Simulation summary

a-InZnO (In:Zn = 2:1), O atom (bonded to 2 In and 2 Zn; 3.18 Å from the defect) at an O vacancy with one H 2.5 Å away (charge -1; as H on metal; the missing O was bonded to 4 In; the metals nearest to the vacant site are In at 1.6 Å, In at 1.9 Å, In at 2.4 Å, In at 2.6 Å and Zn at 3.6 Å) / DFT (r2SCAN) (remark: not checked against measurements; a learned potential made the glass; it may ionize in a larger cell; metals trap two of the electrons, and in HSE06 such forms are almost never as stable as charge +1; without the cell's charged background, about 0.2 eV higher per unit of positive charge; with the core hole its sign may differ) / initial-state chemical shift of the O 1s binding energy from its mean in the defect-free film: 0.21 eV / initial-state oxygen 1s core-electron binding energy minus that of the same atom without the defect: 0.07 eV